First-principles data

Calculations on Ca6N3Br2F (space group P-3m1) with r²SCAN yield an average QTAIM charge of Ca of 1.45 e, an average QTAIM charge of N of -2.03 e, an average QTAIM charge of Br of -0.84 e and an average QTAIM charge of F of -0.91 e.
With r²SCAN, we obtain for MnFe2AlC (space group C2/m) a 3d-projected local density of states at the Fermi level per eV per manganese atom of 0.43, a 3d-projected local density of states at the Fermi level per eV per iron atom of 0.43, a 3p-projected local density of states at the Fermi level per eV per aluminum atom of 0.13 and a 2p-projected local density of states at the Fermi level per eV per carbon atom of 0.054.
With r²SCAN, we obtain for MgTeO4 (space group Pbcn) a volume per atom of 11 Å^3/atom.
Calculations on Ag2FeInO4 (space group P-3m1) with r²SCAN+U yield a compression modulus of 136 GPa.
Calculations on Sc10Sb3Te3 (space group P-62m) with r²SCAN yield a shear elastic modulus of 40.9 GPa, an E of 104 GPa, a Poisson's coefficient ν of 0.27, a mass per unit volume of 5.45 g/cm³, an inverse volume compressibility of 76.9 GPa and an A^U of 0.26.
With r²SCAN+rVV10, we obtain for LuOBr (space group R-3m) an E(VB) − E(VB−1) of 0.00 eV.
Calculations on Ba2FeTiO6 (space group Fm-3m) with HSE06 yield a calculated band gap of 1.6 eV.
Calculations on Ca4AuBi2 (space group R-3m) with r²SCAN+rVV10 yield a principal EFG component V_zz at the Bi site of 2.91 ×10²¹ V/m², an EFG asymmetry parameter η at the Bi site of 0.00, an absolute value of the nuclear quadrupole coupling constant of bismuth of 29.7 MHz and a maximum bismuth nuclear quadrupole resonance (NQR) frequency of 4.95 MHz.
Calculations on Sr2OClF (space group C2/m) with r²SCAN yield a r²SCAN energy gap without spin-orbit interaction of 3.65 eV.
With r²SCAN, we obtain for Ca3Au4Ga7 (space group C2/m) a Fermi-level density of states g(E_F) in the presence of SOC of 0.34 per eV per atom.
With r²SCAN+U, we obtain for Sr3YCoO6 (space group R-3c) an absolute value of the nuclear quadrupole coupling constant of oxygen of 4.37 MHz and a maximum oxygen nuclear quadrupole resonance (NQR) frequency of 1.30 MHz.
With HSE06, we obtain for C14H15Cl2NS (space group P-1) a calculated band gap of 4.4 eV.